Computed values

Within HSE06 + spin-orbit coupling, mobile holes (h⁺) in tantalum nitride (I41md) is found to have a largest ratio of power factor to scattering time at 300 K of 3.6 ×10¹⁰ W/(m K² s), a largest ratio of power factor to scattering time at 600 K of 14 ×10¹⁰ W/(m K² s) and a largest ratio of power factor to scattering time at 900 K of 32 ×10¹⁰ W/(m K² s).

Within r2SCAN, LiOsF6 (R-3) (calculated at 300 K) is found to have a κL,a of 1.6 W/m·K, a lattice contribution to the b-axis thermal conductivity of 1.6 W/m·K and a κL,c of 1.9 W/m·K.

aluminium cyclohexaphosphate (aluminum metaphosphate) was studied in r2SCAN, where its u_rms(O) along a at 298 K equals 0.100 Å, its root-mean-square displacement of oxygen atoms along b at 298 K equals 0.098 Å and its 298 K rms displacement ⟨u_c²⟩^(1/2) of oxygen atoms equals 0.097 Å.

Mobile holes (h⁺) in rubidium arsenide (P63/mmc) was studied in r2SCAN + spin-orbit coupling (remark: The undoped crystal's own electrons and holes change the coefficient by 10 μV/K or more up to 10¹⁹ per cm³ at 300 K, up to 10²⁰ at 600 K and up to 10²¹ at 900 K, and the second set's often at heavier doping and lower temperature too. Those values, of which some even have their sign reversed, hang on the gap, and on giving electrons and holes the same relaxation time. r2SCAN usually makes a gap too narrow. HSE06 gives these bands a gap of 0.39 eV), where its largest ratio of power factor to scattering time at 300 K equals 14 ×10¹⁰ W/(m K² s), its largest ratio of power factor to scattering time at 600 K equals 17 ×10¹⁰ W/(m K² s) and its largest ratio of power factor to scattering time at 900 K equals 13 ×10¹⁰ W/(m K² s).

Within r2SCAN+rVV10, VO3 (C2/m) (remark: may be too low, without LO-TO splitting) is found to have a maximum phonon wavenumber of 1605 cm-1.

Within HSE06, the O 1s XPS peak of Sr4PdO6 (R-3c) is found to have a VBM-referenced binding energy (BE) of 526.31 eV.

Within r2SCAN+rVV10, Ag2ZnSnTe4 (I-4) is found to have a maximum phonon wavenumber of 190 cm-1, a highest LO phonon frequency at Γ of 190 cm-1, a centroid of the phonon DOS of 107 cm-1, a Debye temperature from the mean lattice vibrational frequency of 206 K, a largest phonon DOS gap of 25 cm-1 and an E_ZPE of 20.0 meV atom⁻¹.

CdInAsS (R3m) (calculated at 300 K) was studied in r2SCAN+rVV10, where its phonon thermal conductivity equals 13 W/m·K, its lattice contribution to thermal conductivity in the isotopically pure limit equals 13 W/m·K, its phonon thermal conductivity for a grain size of 100 nm equals 5.4 W/m·K, its thermal diffusivity of the lattice equals 8.9 mm²/s, its isochoric heat capacity Cv equals 1.46 MJ/(m³ K) and its anharmonic phonon linewidth as a percentage of phonon frequency (weighted by heat capacity) equals 1.1.